DFT results

With HSE06, we obtain for AlGaN₂ (R3m, no. 160) (-1% equibiaxial strain in (0001)) a theoretical smallest direct gap of 4.097 eV.

With HSE06, we obtain for Cd2Mg2SeTe3 (P3m1) (+3% shear strain between [1-100] and [11-20]) a theoretical smallest direct gap of 1.950 eV.

With HSE06, we obtain for BeZn3Te4 (R3m) (+6.75% shear strain between [1-100] and [0001]) a theoretical smallest direct gap of 2.418 eV.

With r2SCAN, we obtain for PtS (platinum monosulfide) (P4₂/m, no. 84) a theoretical smallest direct gap of 0.538 eV. When PtS (P42/mmc) is measured, the optical gap is 0.8 eV (298 K).

Calculations on BCl (P4₂/nmc, no. 137) (pressure: 0.5 GPa) with DD-RSH-CAM yield a theoretical smallest direct gap of 6.082 eV.

With HSE06, we obtain for GaInZnSe₄ (I-4, no. 82) a theoretical smallest direct gap of 1.969 eV.

With HSE06, we obtain for FeGa₃ (iron trigallide) (P4₂/mnm, no. 136) (cell parameters taken from OsGa₃) a theoretical smallest direct gap of 1.338 eV.

With TASK, we obtain for MgSe₂ (Pnnm, no. 58) (cell parameters taken from MgTe₂) a theoretical smallest direct gap of 2.037 eV.

Calculations on AlIn₂N₃ (I-4m2, no. 119) (+1.5% equibiaxial strain in (001)) with evGW0@PBEsol yield a theoretical smallest direct gap of 1.197 eV.

With B3PW91, we obtain for SrNiSeO6 (P312) a theoretical smallest direct gap of 3.332 eV.

With HSE06, we obtain for PdO2F2 (P-1) a theoretical smallest direct gap of 2.203 eV.

With B3LYP, we obtain for VCu₃S₃Se (R3m, no. 160) (uniaxial [11-20] strain of -0.75%) a theoretical smallest direct gap of 2.593 eV, an energy relative to the unstrained cell of 0.182 meV/atom and a uniaxial stress, positive in tension of -0.350 GPa.

With HSE06, we obtain for AgLuBa₂O₄ (P4/mmm, no. 123) a theoretical smallest direct gap of 3.318 eV.

Calculations on In₇P₅As₂ (R3m, no. 160) with LDA (remark: doubtful: the gap is so narrow that the bands may be crossed or inverted) yield a theoretical smallest direct gap of 0.073 eV.

Calculations on AlGa₂InO₆ (R-3, no. 148) (-0.75% equibiaxial strain in (0001)) with r2SCAN yield a theoretical smallest direct gap of 3.764 eV.

Calculations on Mg₂SrH₆ (P4/mmm, no. 123) (pressure: 12 GPa) with HSE06 yield a theoretical smallest direct gap of 3.657 eV.